Simulation summary

| formula | symmetry | theory | electron mean free path λ at room temperature (r2SCAN) [nm] |
|---|---|---|---|
| LiAg4 | I4/m, no. 87 | phonons alone in r2SCAN, at 300 K | 31.5 |
| Ni2BeSi | Fm-3m, no. 225 | phonons alone in r2SCAN, at 300 K | 10.9 |
| V4Re3Os | Im-3m, no. 229 | phonons alone in r2SCAN, at 300 K | 9.8 |
| Ta9W | Cmmm, no. 65 | phonons alone in r2SCAN, at 300 K | 3.4 |
| K2Pt2Ge | C222_1, no. 20 | phonons alone in r2SCAN, at 300 K | 6.0 |
| Ti4GeB4N | R-3m, no. 166 | phonons alone in r2SCAN, at 300 K | 11.3 |
| Zr8C3O2 | C2/m, no. 12 | phonons alone in r2SCAN, at 300 K | 2.8 |
| Ti4Ag9C3 | P-3m1, no. 164 | phonons alone in r2SCAN, at 300 K | 18.6 |